Relaxed structures from a DFT study of interstitial In near the interface of amorphous HfO2 on amorphous In3GaZn2O8

They can include metastable forms and reference structures, such as a clean host or a free molecule. Learned potentials proposed many of the starting structures, and made any amorphous part.

A periodic cell (Ga10Hf40In31O160Zn20, charge +1), relaxed in r2SCAN:
261
Lattice="11 0 0 0 11 0 0 0 26.6804" pbc="T T T"
O 7.892 0.916 0.018
In 1.748 9.209 0.276
O 4.383 5.648 0.362
O 5.074 10.953 0.512
Ga 0.871 4.06 0.739
O 3.489 8.198 0.749
In 9.627 1.824 0.948
O 10.544 5.371 0.924
Zn 5.101 1.841 1.032
O 0.426 7.758 1.142
Zn 6.943 7.381 1.432
O 7.003 5.285 1.461
O 7.437 9.591 1.48
O 8.891 7.322 1.606
In 9.649 9.378 1.808
O 0.606 2.596 1.91
O 0.746 10.168 1.925
In 1.883 0.92 2.034
O 1.965 5.009 2.007
In 4.884 9.469 1.967
In 3.687 6.455 2.126
Zn 7.256 0.401 2.189
O 3.589 2.135 2.337
In 8.906 5.253 2.323
Ga 0.764 6.429 2.408
O 9.268 0.387 2.478
O 6.404 2.256 2.498
Zn 5.931 4.106 2.502
O 9.149 3.186 2.71
O 5.412 7.578 2.765
O 3.178 10.383 2.956
Zn 3.051 3.73 3.273
O 2.15 7.281 3.336
O 4.592 4.991 3.524
O 5.858 10.698 3.498
Zn 4.348 0.881 3.734
O 10.557 5.875 3.674
In 1.598 9.21 3.73
Zn 7.785 2.391 3.901
In 0.007 3.397 3.91
O 10.326 9.096 3.905
O 0.766 1.269 4.208
O 7.947 5.667 4.196
In 10.031 0.139 4.534
In 5.844 6.62 4.643
In 9.316 7.379 4.672
O 1.887 3.785 4.812
O 8.098 0.726 4.928
O 7.362 8.12 4.879
In 6.746 9.989 5.27
O 3.621 1.443 5.368
O 7.12 3.12 5.585
O 9.839 3.664 5.583
O 3.937 6.947 5.71
Ga 8.16 4.663 5.774
O 1.927 9.227 5.784
In 2.663 5.293 6.038
In 1.656 1.478 6.152
O 6.385 5.505 6.292
O 4.843 9.755 6.313
O 10.811 0.195 6.542
O 10.002 8.044 6.522
Ga 3.466 8.51 6.531
Zn 5.533 3.627 6.669
Ga 4.367 0.497 6.77
In 7.716 1.517 6.948
Zn 0.381 9.322 6.95
O 7.59 10.433 7.124
O 0.979 5.647 7.166
O 5.641 1.667 7.329
O 3.835 4.177 7.294
O 8.901 5.41 7.348
In 10.618 4.059 7.6
O 2.818 0.451 7.722
O 0.954 2.42 7.934
Ga 9.327 7.105 7.894
O 9.184 2.438 8.021
Zn 6.612 6.079 8.075
O 2.969 8.206 8.349
In 10.41 0.734 8.584
O 6.431 4.167 8.717
Zn 1.496 6.747 8.653
O 7.706 7.598 8.664
In 7.128 9.664 8.943
O 0.541 9.764 8.895
Zn 5.474 1.548 9.332
In 4.402 4.579 9.291
O 10.611 7.148 9.289
In 2.703 10.104 9.276
O 5.236 10.59 9.418
Zn 2.105 2.312 9.482
O 7.351 1.497 9.63
O 5.369 6.56 9.627
O 9.043 10.208 9.674
In 8.129 3.471 9.764
O 10.091 4.386 9.753
O 2.708 5.692 9.753
O 4.033 2.628 9.942
Ga 10.314 8.888 10.136
O 2.009 0.59 10.541
O 10.305 1.376 10.544
In 3.762 7.467 10.565
Ga 9.787 5.935 10.784
In 6.954 7.06 10.97
O 6.813 9.118 11.058
O 1.649 3.319 11.188
O 7.963 5.273 11.165
O 9.083 7.646 11.189
O 3.724 9.49 11.165
In 8.327 0.744 11.306
O 1.826 7.479 11.347
Ga 5.433 10.272 11.355
Zn 0.457 0.241 11.665
In 1.907 5.366 11.756
O 8.61 2.811 11.915
In 10.701 3.093 11.856
O 10.834 9.451 11.861
O 3.901 4.603 12.011
In 3.585 2.567 12.087
Zn 3.064 0.175 12.158
O 6.209 0.804 12.16
O 10.809 5.345 12.232
O 5.227 6.966 12.412
Zn 8.027 4.323 12.96
In 9.086 8.703 13.001
In 1.279 8.378 13.147
O 10.979 1.335 13.165
O 8.395 10.699 13.161
Ga 4.957 5.346 13.265
O 5.237 9.867 13.477
O 2.166 10.24 13.469
O 6.276 4.153 13.693
O 2.06 6.374 13.816
Zn 5.846 8.06 13.92
O 0.833 3.767 14.008
O 7.647 7.598 13.97
O 10.531 7.571 14.029
Hf 6.362 0.405 14.205
O 9.148 4.759 14.47
Hf 0.084 5.614 14.488
Zn 9.547 0.454 14.607
Hf 0.782 1.993 14.888
In 3.587 9.775 14.888
O 5.189 1.891 15.035
O 4.382 5.305 15.052
O 1.916 8.456 15.372
Zn 8.358 6.702 15.485
O 0.205 10.926 15.485
O 7.86 0.206 15.564
O 4.713 8.024 15.582
O 10.032 2.301 15.67
Hf 5.812 3.836 15.707
Hf 2.997 6.678 15.68
O 5.382 10.584 15.999
O 2.33 2.333 16.175
O 1.502 5.451 16.194
O 7.074 5.322 16.345
O 7.43 2.727 16.396
O 10.049 5.968 16.361
Hf 9.115 3.961 16.455
O 2.796 10.784 16.521
Hf 4.207 1.243 16.821
Hf 0.999 9.752 16.795
O 7.623 7.875 17.027
Hf 5.794 8.871 17.223
O 4.607 3.348 17.257
Hf 7.783 0.927 17.429
O 10.756 8.199 17.548
O 10.96 3.923 17.641
O 2.557 7.402 17.62
O 9.514 10.598 17.732
Hf 1.867 3.249 17.923
Hf 0.598 6.318 17.852
O 5.852 1.198 18.227
O 8.555 4.559 18.295
Hf 7.044 5.957 18.331
O 5.294 7.288 18.345
Hf 8.965 8.739 18.407
O 9.136 1.954 18.46
O 7.163 9.995 18.465
O 4.476 9.748 18.551
O 1.172 10.578 18.647
O 3.274 1.852 18.667
O 2.072 4.965 18.911
O 0.805 2.051 19.204
O 5.903 4.745 19.276
Hf 10.387 0.462 19.405
Hf 5.168 2.938 19.421
Hf 3.534 8.01 19.386
Hf 9.983 3.577 19.532
O 8.281 7.107 19.512
O 10.612 5.756 19.596
O 1.407 7.6 19.858
Hf 2.437 0.598 20.11
O 9.908 9.4 20.109
Hf 5.839 10.615 20.058
O 6.766 2.353 20.454
O 4.466 0.96 20.7
O 3.607 6.473 20.68
O 2.698 9.615 20.747
O 8.65 4.442 20.8
Hf 1.471 5.667 20.774
O 9.76 1.867 20.859
O 5.104 8.974 20.971
O 0.606 0.099 21.118
O 4.297 3.619 21.157
O 0.403 3.915 21.151
Hf 9.243 6.286 21.218
Hf 0.672 8.989 21.263
O 7.344 10.614 21.331
O 2.274 1.87 21.724
Hf 7.42 3.366 21.986
O 0.054 6.896 21.977
O 7.984 7.589 22.107
Hf 0.304 2.067 22.163
Hf 4.404 5.427 22.248
O 6.414 5.131 22.398
O 2.262 5.576 22.619
Hf 3.891 9.066 22.61
Hf 4.118 2.079 22.659
Hf 8.189 9.508 22.672
O 1.943 8.496 22.857
O 10.193 9.341 22.859
O 8.858 5.377 23.147
O 4.179 10.966 23.117
O 6.15 2.278 23.26
O 8.822 2.599 23.338
O 4.793 7.299 23.303
O 4.024 3.984 23.634
O 0.608 0.613 23.786
Hf 7.247 6.558 23.831
O 0.423 3.186 23.865
Hf 1.343 6.817 23.899
O 7.262 8.622 24.275
O 8.589 10.91 24.281
O 3.205 1.774 24.564
Hf 9.717 4.151 24.568
Hf 7.465 1.697 24.749
Hf 10.476 10.209 24.736
O 6.117 0.137 24.93
O 10.917 5.855 24.947
O 3.732 9.133 24.879
O 5.746 5.721 25.006
O 2.798 6.244 25.12
Hf 4.116 0.06 25.268
Hf 1.183 1.836 25.324
O 0.577 8.458 25.27
O 8.371 6.264 25.549
O 8.086 3.467 25.597
Hf 3.908 4.238 25.606
Hf 4.483 7.318 25.617
Hf 7.271 9.843 26.082
O 5.377 3.033 26.243
O 10.629 3.098 26.223
O 9.285 9.118 26.236
O 10.828 0.53 26.25
O 2.211 3.454 26.303
Zn 6.793 4.686 26.335
Hf 10.032 7.085 26.378
O 2.385 0.261 26.519
O 6.045 8.234 26.563

A periodic cell (Ga10Hf40In31O160Zn20, charge +1), relaxed in r2SCAN:
261
Lattice="11 0 0 0 11 0 0 0 26.6804" pbc="T T T"
O 4.337 5.715 0.343
In 1.712 9.224 0.274
O 5.049 0.001 0.515
O 3.464 8.235 0.723
Ga 0.825 4.072 0.751
O 10.482 5.369 0.913
In 9.608 1.827 0.971
Zn 5.034 1.869 1.083
O 0.395 7.76 1.137
O 6.985 5.288 1.425
Zn 6.886 7.37 1.422
O 7.386 9.636 1.471
O 8.835 7.324 1.574
In 9.568 9.379 1.795
O 0.551 2.604 1.918
In 4.84 9.49 1.95
O 0.647 10.208 1.873
In 1.841 0.944 1.967
O 1.922 5.046 1.981
In 3.631 6.49 2.122
Zn 7.182 0.426 2.23
In 8.857 5.246 2.342
O 3.527 2.157 2.385
Ga 0.709 6.435 2.421
O 9.183 0.394 2.486
O 6.385 2.27 2.514
Zn 5.896 4.116 2.451
O 5.366 7.596 2.748
O 9.098 3.18 2.764
O 3.088 10.396 2.89
Zn 3 3.779 3.298
O 2.083 7.336 3.304
O 4.571 5.005 3.47
O 5.75 10.712 3.503
O 10.474 5.903 3.669
In 1.471 9.25 3.651
Zn 4.21 0.854 3.779
O 10.211 9.077 3.882
Zn 7.695 2.434 3.985
In 10.945 3.373 3.983
O 0.609 1.256 4.237
O 7.851 5.616 4.235
In 9.867 0.111 4.521
In 5.75 6.578 4.646
In 9.204 7.36 4.669
O 1.806 3.944 4.768
O 7.259 8.103 4.858
O 7.942 0.703 4.971
In 6.599 9.95 5.277
O 3.416 1.371 5.404
O 9.729 3.655 5.628
O 3.796 6.922 5.592
O 6.988 3.113 5.697
O 1.792 9.396 5.691
Ga 8.043 4.657 5.863
In 1.465 1.108 6.172
In 2.551 5.289 6.172
O 4.69 9.733 6.261
O 6.295 5.552 6.371
Ga 3.296 8.494 6.386
O 10.58 0.02 6.524
O 9.895 7.9 6.549
Ga 4.198 0.446 6.79
Zn 5.44 3.644 6.861
Zn 0.287 9.165 6.944
In 7.532 1.44 6.997
O 7.338 10.36 7.193
O 5.46 1.601 7.395
O 0.941 5.534 7.421
O 3.773 4.297 7.477
O 8.791 5.306 7.468
In 10.532 3.965 7.638
O 2.694 0.31 7.826
O 0.77 2.229 7.86
Ga 9.189 7.021 7.954
O 9.015 2.344 8.077
O 2.718 8.117 8.085
Zn 6.334 6.126 8.171
In 10.246 0.6 8.563
O 6.274 4.168 8.816
O 7.577 7.567 8.752
Zn 1.508 6.708 8.904
O 0.367 9.707 8.852
In 6.918 9.668 9.054
Zn 2.12 1.993 9.206
O 10.48 7.061 9.343
Zn 5.252 1.332 9.391
In 2.546 9.788 9.376
In 4.261 4.522 9.543
O 7.141 1.254 9.625
In 7.955 3.377 9.73
O 8.911 10.084 9.695
O 4.843 10.361 9.739
O 9.988 4.248 9.79
O 5.237 6.61 9.803
O 3.867 2.489 9.881
O 2.593 5.67 10.186
Ga 10.257 8.85 10.168
O 2.002 0.382 10.55
O 10.209 1.181 10.538
O 1.886 8.141 10.697
Ga 9.79 5.882 10.789
In 7.003 7.106 10.964
O 1.538 2.968 11.098
In 3.767 7.296 11.145
O 7.971 5.281 11.184
O 6.74 9.177 11.168
In 8.266 0.573 11.287
O 9.116 7.64 11.312
In 10.522 3.005 11.577
Ga 5.276 10.197 11.641
Zn 2.881 1.615 11.712
Zn 0.515 0.288 11.765
O 8.399 2.723 11.777
O 4.238 4.505 11.884
O 10.862 9.482 11.924
In 2.087 4.727 12.034
O 10.892 5.232 12.173
O 3.722 9.313 12.2
O 6.252 0.776 12.308
O 5.482 6.974 12.568
In 4.948 2.476 12.701
In 1.404 8.266 12.756
Zn 8.05 4.277 12.9
O 10.837 1.501 13.14
In 9.225 8.695 13.127
O 2.648 6.536 13.227
O 8.479 10.672 13.207
Ga 4.988 5.377 13.285
O 2.418 0.804 13.527
O 6.263 4.007 13.646
O 1.3 3.886 13.919
O 10.793 7.43 13.865
O 5.583 9.903 13.858
O 7.837 7.57 14.096
Zn 6.031 8.047 14.109
In 3.511 10.212 14.206
Hf 6.734 0.383 14.415
O 9.216 4.533 14.401
Hf 0.026 5.503 14.362
Zn 9.869 0.56 14.623
Hf 1.201 1.998 14.679
O 2.175 8.666 14.753
O 5.251 1.848 14.991
O 4.41 5.312 15.04
Hf 3.137 6.939 15.421
O 0.521 10.88 15.46
O 8.309 0.145 15.621
Zn 8.397 6.682 15.635
O 10.467 2.369 15.654
O 4.875 8.04 15.676
Hf 5.878 3.847 15.759
O 1.53 5.805 15.857
O 2.517 2.333 16.216
O 7.524 2.639 16.237
O 7.017 5.364 16.344
O 10.059 5.873 16.257
O 3.201 10.656 16.275
O 5.981 10.825 16.32
Hf 9.277 3.779 16.424
Hf 1.381 9.682 16.73
Hf 4.401 1.17 16.891
O 7.663 7.889 17.074
O 4.783 3.31 17.298
O 2.524 7.756 17.32
Hf 5.84 8.913 17.253
Hf 7.845 0.826 17.442
O 10.827 8.234 17.395
O 0.137 4.045 17.608
Hf 0.67 6.35 17.675
O 9.534 10.624 17.803
Hf 2.003 3.251 17.91
O 8.622 4.579 18.197
O 9.266 2.049 18.271
Hf 7.103 5.974 18.345
O 5.986 1.24 18.407
O 5.328 7.359 18.428
Hf 9.079 8.742 18.395
O 4.515 9.878 18.547
O 1.347 10.625 18.516
O 7.258 9.959 18.584
O 3.399 1.855 18.677
O 2.204 5.104 18.722
O 0.924 2.083 19.149
Hf 10.531 0.522 19.308
O 5.963 4.797 19.314
Hf 3.627 8.113 19.416
Hf 5.273 2.97 19.488
Hf 10.053 3.644 19.457
O 10.697 5.839 19.501
O 8.345 7.123 19.511
O 1.527 7.678 19.772
Hf 2.54 0.644 20.122
O 10.039 9.391 20.066
Hf 5.921 10.664 20.088
O 6.857 2.457 20.545
O 9.85 1.909 20.737
O 8.717 4.48 20.726
Hf 1.551 5.734 20.656
O 3.653 6.521 20.654
O 4.542 1.014 20.756
O 2.752 9.674 20.765
O 5.109 8.995 20.939
O 0.672 0.138 21.047
O 0.493 3.964 21.048
O 4.301 3.665 21.161
Hf 9.313 6.315 21.172
Hf 0.735 9.026 21.235
O 7.372 10.655 21.405
O 2.316 1.905 21.731
O 0.124 6.939 21.899
Hf 7.519 3.486 22.049
Hf 0.337 2.119 22.122
O 8.057 7.588 22.106
Hf 4.407 5.469 22.246
O 6.419 5.193 22.393
O 2.271 5.608 22.547
Hf 3.923 9.111 22.629
Hf 4.166 2.133 22.681
Hf 8.24 9.503 22.678
O 10.251 9.366 22.831
O 1.987 8.524 22.853
O 4.202 0.015 23.129
O 8.853 5.321 23.083
O 6.204 2.348 23.272
O 8.923 2.583 23.305
O 4.814 7.34 23.291
O 4.041 4.029 23.643
O 0.612 0.654 23.744
O 0.457 3.24 23.83
Hf 7.257 6.574 23.819
Hf 1.353 6.831 23.847
O 7.278 8.632 24.261
O 8.624 10.896 24.266
O 3.22 1.82 24.576
Hf 9.734 4.181 24.568
Hf 7.532 1.678 24.7
Hf 10.514 10.229 24.72
O 6.135 0.167 24.927
O 10.931 5.882 24.921
O 3.755 9.175 24.867
O 5.758 5.765 25.01
O 2.805 6.264 25.06
Hf 4.125 0.099 25.276
Hf 1.176 1.873 25.293
O 0.585 8.475 25.253
O 8.05 3.487 25.506
O 8.407 6.246 25.488
Hf 3.858 4.285 25.616
Hf 4.483 7.349 25.608
Hf 7.278 9.865 26.075
O 10.83 0.56 26.218
O 10.6 3.104 26.205
O 9.285 9.132 26.224
O 5.302 3.12 26.347
O 2.17 3.48 26.309
Zn 6.757 4.656 26.311
Hf 10.025 7.093 26.369
O 2.368 0.282 26.502
O 6.041 8.264 26.545
O 7.918 0.942 26.658

A periodic cell (Ga10Hf40In31O160Zn20, charge +3), relaxed in HSE06:
261
Lattice="11 0 0 0 11 0 0 0 26.6804" pbc="T T T"
O 4.352 5.796 0.341
In 1.732 9.281 0.301
O 5.074 0.038 0.567
O 3.482 8.302 0.748
Ga 0.825 4.106 0.778
O 10.508 5.419 0.918
In 9.633 1.849 0.974
Zn 5.032 1.909 1.113
O 0.426 7.799 1.152
O 7.014 5.339 1.432
Zn 6.917 7.433 1.448
O 7.442 9.658 1.479
O 8.875 7.37 1.631
In 9.62 9.42 1.804
O 0.586 2.634 1.939
O 0.703 10.222 1.939
In 1.863 0.967 2.022
O 1.942 5.073 2.003
In 4.84 9.525 1.991
In 3.662 6.534 2.119
Zn 7.195 0.426 2.222
In 8.886 5.257 2.312
O 3.544 2.166 2.438
Zn 5.934 4.138 2.432
Ga 0.739 6.468 2.425
O 9.226 0.425 2.485
O 6.406 2.282 2.522
O 9.143 3.206 2.768
O 5.378 7.634 2.783
O 3.116 10.421 2.966
Zn 3.011 3.824 3.28
O 2.127 7.344 3.312
O 4.597 5.032 3.45
O 5.789 10.707 3.553
O 10.509 5.895 3.661
In 1.55 9.241 3.713
Zn 4.259 0.881 3.812
Zn 7.753 2.372 3.936
O 10.274 9.097 3.904
In 10.98 3.414 3.971
O 7.896 5.602 4.213
O 0.678 1.305 4.256
In 9.96 0.14 4.485
In 5.768 6.541 4.641
In 9.219 7.367 4.587
O 1.852 3.89 4.811
O 8.02 0.63 4.942
O 7.268 8.043 4.918
In 6.654 9.906 5.299
O 3.487 1.361 5.47
O 9.783 3.625 5.643
O 7.055 3.017 5.654
O 3.852 6.836 5.73
Ga 8.065 4.587 5.786
O 1.874 9.201 5.778
In 1.529 1.274 6.19
In 2.63 5.187 6.212
O 6.277 5.392 6.291
O 4.746 9.693 6.306
O 10.686 0.073 6.488
O 9.886 7.871 6.483
Ga 3.402 8.424 6.487
Ga 4.244 0.394 6.83
Zn 5.475 3.502 6.806
Zn 0.244 9.182 6.829
In 7.629 1.375 6.915
O 7.47 10.313 7.205
O 5.573 1.492 7.405
O 8.719 5.251 7.429
O 0.995 5.441 7.417
O 3.813 4.137 7.507
In 10.517 3.929 7.639
Ga 9.077 7.005 7.824
O 2.727 0.357 7.858
O 0.827 2.247 7.939
O 9.054 2.231 8.094
Zn 6.541 5.869 8.092
O 3.018 8.101 8.328
In 10.337 0.57 8.544
O 7.529 7.525 8.712
O 0.457 9.724 8.744
O 6.362 3.912 8.787
Zn 1.332 6.537 8.931
In 7.071 9.633 9.08
O 10.318 6.889 9.182
Zn 5.411 1.202 9.385
Zn 2.119 1.959 9.368
In 2.539 9.913 9.366
In 4.368 4.311 9.527
O 4.965 10.259 9.612
O 5.423 6.215 9.69
O 7.272 1.083 9.763
In 8.024 3.239 9.757
O 10.028 4.143 9.776
O 9.09 9.97 9.785
O 3.988 2.332 9.914
Ga 10.437 8.649 10.038
O 2.716 5.633 10.142
In 3.871 7.371 10.158
O 1.204 7.958 10.442
O 10.45 1.113 10.55
Ga 9.774 5.806 10.727
O 2.3 0.373 10.79
In 6.975 6.967 10.995
O 6.695 9.012 11.148
O 1.655 2.91 11.177
O 8.013 5.212 11.178
In 8.538 0.531 11.273
O 9.225 7.612 11.25
O 3.549 8.914 11.445
Ga 5.156 10.017 11.544
In 10.626 2.969 11.607
O 8.533 2.643 11.775
Zn 0.728 0.282 11.881
In 3.55 1.847 11.953
In 2.081 4.768 11.991
O 4.046 3.986 12.075
O 10.902 5.204 12.101
O 5.392 0.806 12.255
O 5.357 6.698 12.447
In 1.713 8.18 12.369
O 0.032 9.558 12.442
Zn 8.087 4.173 12.928
In 8.971 8.717 12.94
O 8.147 10.695 13.1
O 10.828 1.412 13.231
Ga 5.014 5.059 13.175
O 2.151 6.385 13.359
O 5.271 9.737 13.533
O 2.638 0.934 13.674
O 6.415 4.076 13.789
O 1.239 3.844 13.869
O 10.529 7.5 13.981
Zn 5.786 7.87 13.97
O 7.661 7.676 14.066
Hf 6.341 0.409 14.226
Hf 0.054 5.583 14.3
O 9.341 4.475 14.371
O 2.251 8.685 14.373
Zn 0.262 9.178 14.435
In 3.538 10.253 14.605
Hf 1.177 2.091 14.685
Zn 9.669 0.743 14.752
O 4.324 5.31 14.92
O 5.245 1.94 15.118
Hf 3.02 6.865 15.291
O 7.941 0.413 15.524
Zn 8.325 6.807 15.602
O 4.707 8.028 15.629
O 0.244 10.612 15.575
O 10.462 2.32 15.742
Hf 5.846 3.94 15.768
O 1.482 5.71 15.866
O 5.444 10.646 15.959
O 10.019 5.963 16.192
O 2.431 2.412 16.259
O 7.529 2.865 16.39
Hf 9.312 3.892 16.427
O 6.937 5.514 16.359
O 2.86 10.784 16.482
Hf 4.266 1.31 16.882
O 2.196 7.856 17.055
O 7.606 7.987 17.089
Hf 1.225 9.699 17.119
Hf 5.747 8.926 17.198
O 4.646 3.408 17.311
Hf 7.827 1.049 17.437
O 10.652 8.284 17.527
O 0.108 4.133 17.612
Hf 0.562 6.391 17.628
O 9.479 10.78 17.832
Hf 1.983 3.361 17.956
O 8.668 4.75 18.169
O 5.91 1.305 18.266
O 9.229 2.182 18.345
Hf 7.107 6.05 18.346
O 5.256 7.419 18.413
O 7.146 10.108 18.448
Hf 8.938 8.895 18.474
O 4.491 9.908 18.554
O 3.333 1.944 18.729
O 2.146 5.228 18.712
O 1.227 10.701 18.776
O 0.861 2.199 19.196
O 5.971 4.836 19.272
Hf 10.416 0.665 19.436
Hf 5.234 3.049 19.482
Hf 10.051 3.782 19.489
O 10.701 5.966 19.514
O 8.304 7.246 19.544
Hf 3.748 8.219 19.619
O 1.634 7.852 19.814
Hf 5.875 10.765 20.049
O 9.98 9.546 20.118
Hf 2.477 0.794 20.232
O 6.838 2.46 20.487
O 8.657 4.608 20.695
Hf 1.558 5.872 20.661
O 3.691 6.532 20.683
O 4.518 1.092 20.761
O 9.781 2.084 20.811
O 2.747 9.852 20.888
O 5.084 9.075 20.979
O 0.464 4.104 21.075
O 0.597 0.301 21.157
O 4.353 3.733 21.194
Hf 9.317 6.413 21.19
Hf 0.729 9.163 21.269
O 7.362 10.645 21.315
O 2.299 2.047 21.81
O 0.145 7.066 21.876
Hf 7.526 3.51 21.998
O 8.062 7.664 22.129
Hf 0.3 2.264 22.191
Hf 4.428 5.538 22.31
O 6.449 5.236 22.419
O 2.275 5.698 22.552
Hf 4.18 2.216 22.725
Hf 3.894 9.226 22.722
Hf 8.239 9.58 22.679
O 1.971 8.625 22.892
O 10.245 9.436 22.858
O 8.905 5.411 23.078
O 4.219 0.122 23.184
O 6.233 2.4 23.26
O 8.93 2.683 23.316
O 4.793 7.433 23.305
O 4.05 4.09 23.677
O 0.591 0.754 23.79
Hf 7.301 6.625 23.832
O 0.457 3.34 23.895
Hf 1.368 6.905 23.861
O 7.308 8.692 24.274
O 8.631 10.966 24.263
O 3.235 1.899 24.635
Hf 9.718 4.279 24.611
Hf 7.551 1.743 24.712
Hf 10.521 10.295 24.743
O 10.955 5.966 24.94
O 3.767 9.263 24.898
O 6.149 0.244 24.969
O 5.775 5.851 25.004
O 2.824 6.337 25.068
Hf 4.143 0.185 25.333
Hf 1.182 1.936 25.334
O 0.606 8.552 25.287
O 8.04 3.543 25.524
O 8.455 6.258 25.495
Hf 3.838 4.358 25.644
Hf 4.505 7.422 25.62
Hf 7.299 9.916 26.088
O 10.588 3.145 26.238
O 9.305 9.178 26.238
O 10.861 0.594 26.261
O 2.16 3.554 26.329
Zn 6.743 4.719 26.314
O 5.272 3.214 26.422
Hf 10.057 7.156 26.389
O 2.39 0.341 26.559
O 6.063 8.321 26.563
O 7.95 0.984 26.664
